First-principles data

When a two-dimensional (2D) nanosheet of ScSeCl (Pmmn) (1L) is calculated with r2SCAN+D3(BJ), the electron affinity (EA) is 4.57 eV.